Calculations on AcNiO3 (space group Pm-3m, cubic) with r²SCAN yield a volume of 11.8 Å³/atom.